Calculated properties

When Zr3GaO (No. 63) is calculated with anisotropic Eliashberg theory in r2SCAN, the anisotropic Eliashberg Tc (r2SCAN, with any spin-orbit correction) is 1.0 K.